Simulation summary

Q: What does HSE06 hybrid DFT give for Hf-site Sr (Sr_Hf) in baddeleyite-type hafnium(IV) oxide (charge -1, spin 1/2, about C1 symmetry, nucleus: Hf with 7 O at 2.04 to 2.21 Å, 3.09 Å from the atom with the most spin) (remark: this charge is never the stable one)?
A: The site spin magnetisation (Voronoi-cell integration) is -0.004 electrons and the d-projected spin magnetization within the atom's PAW sphere is -0.003 electrons.